Calculated properties

Compound  Case  Theory  Remark  E$_{surf}$ [J/m^2]
t-hafnia(100) surface  t$_{film}$ = 7.1 Å  AM05  doubtful: it includes the strain energy of another functional's geometry  1.11